DFT results

Within r²SCAN, tetragonal Si<sub>5</sub>Sn in I-4m2 (at a pressure of 1.5 GPa) is found to have a change in volume of -1.696 %.